Crystal	Space group	Method	Remark	Result
TiV₂O₇	#205	r2SCAN meta-GGA	-	binding energy of a hydrogen-like donor 8.9 meV; orbital radius of a hydrogen-like donor 18.2 Å; static permittivity that screens a point charge 44.6
Hf₂ZrO₆	#136	HSE06 hybrid DFT	-	computed band gap 5.47 eV
neodymium oxysulphide	#164	G₀W₀@r²SCAN	4f levels left out	least direct gap by G0W0 from r2SCAN 5.01 eV; excess of the least direct gap over the band gap by G0W0 from r2SCAN 0.37 eV
AgHgVO₄	#62	r2SCAN meta-GGA	-	density 7.05 g/cm³; energy above competing phases 18 meV/atom; cohesive energy 4.20 eV/atom